r2SCAN run on Cu (copper) (C2/m) finished: length of lattice vector a = 4.368 angstrom, lattice constant b = 2.522 angstrom, lattice parameter c = 6.394 angstrom
r2SCAN run on Ba2SnSiGe2 (Pc) finished: mean interatomic distance between silicon and its 3 nearest neighbouring atoms = 2.653 angstrom, mean interatomic distance between tin and its 3 nearest neighbouring atoms = 2.736 angstrom
vdW-DF2 run on Rb2GeClI3 (Immm) finished: effective mass of electrons = 0.19 mₑ
r²SCAN+D3(BJ) run on Rb4SSe(101) surface (P4/mmm), 4.5 Å slab finished: E_vac − E_CBM = 0.9 eV
PBEsol run on CaCu3(11-20) surface (R-3m), 6.2 Å slab finished: E_surf = 1.2 J/m2
PBEsol run on RuCo7Ni4 (P3m1) (remark: doubtful) finished: formation energy per atom = 0.1 eV atom⁻¹
r²SCAN+rVV10+SOC run on Mg2Pt3Ga2 (R-3m) finished: D(E) averaged from about 0.4 eV below to about 0.4 eV above EF = 0.226 states/eV per atom
vdW-DF-C09 run on ZrNi4In (F-43m), Co substituting for Ni, 1 in 16 (remark: doubtful: it includes the strain energy of another functional's geometry) finished: energy of substitution = 0.3 eV
r²SCAN+rVV10+SOC run on SrRuSn3 (I4mm), Ga-on-Sn substitution (6-fold site), substitution level 1/15 (remark: doubtful: it includes the strain energy of another functional's geometry) finished: energy of substitution = 0.1 eV
PBEsol run on AgTaCl6 (R-3) finished: computed width of the largest electronic gap close to EF = 1.839 eV, computed E_LUMO − E_HOMO = 1.839 eV
r²SCAN+SOC run on Ti5In3 (P6_3/mcm) finished: D(E) averaged from about 0.4 eV below to about 0.4 eV above EF = 1.081 states/eV per atom
MACE-MPA-0+D3(BJ) (machine-learned potential) run on BaSiTe3(100) surface (P-1), 22.6 Å slab finished: E_surf = 0.3 J/m2
HSE06 run on NbVO5(010) surface (P2_1/m), 5.5 Å slab finished: E_vac − E_VBM = 8.3 eV
HSE06 run on LaIrPdAs2 (P4/nmm), Pb-on-As substitution (5-fold site), substitution level 1/16 (remark: doubtful: it includes the strain energy of another functional's geometry) finished: energy of substitution = 1.2 eV
vdW-DF-C09 run on TaNbWMo(110) surface (P4mm), 4.5 Å slab finished: WF = 4.3 eV
r²SCAN+rVV10 run on IrNi3B2(110) surface (C2/m), 10.1 Å slab finished: E_surf = 2.8 J/m2
HSE06 run on Pt5NiGe4(010) surface (Amm2), 6.9 Å slab (remark: doubtful: it includes the strain energy of another functional's geometry) finished: E_surf = 1.2 J/m2
HSE06 run on K2AgNiBr6 (R-3) (remark: doubtful: it includes the strain energy of another functional's geometry) finished: formation energy per atom = -1.1 eV atom⁻¹
HSE06 run on BaIrNiZn (R3m), Mg-on-Zn substitution, substitution level 1/8 finished: energy of substitution = 0.5 eV
r2SCAN run on Y5PdCu4 (P4/mmm) finished: D(E) averaged from about 0.4 eV below to about 0.4 eV above EF = 0.641 states/eV per atom
HISS+SOC run on HfCuGe2(100) surface (P4/nmm), 7.5 Å slab (remark: doubtful: it includes the strain energy of another functional's geometry) finished: E_surf = 1.9 J/m2
r2SCAN run on Pb4S2SeTe(100) surface (C2/m), 21.1 Å slab finished: E_surf = 0.4 J/m2
LDA run on Au8In (I4/mmm) finished: D(E) averaged from about 0.4 eV below to about 0.4 eV above EF = 0.315 states/eV per atom
LDA run on Sc3Te4 (Cmmm), Br-on-Te substitution (5-fold site), substitution level 1/16 (remark: doubtful: it includes the strain energy of another functional's geometry) finished: energy of substitution = -0.3 eV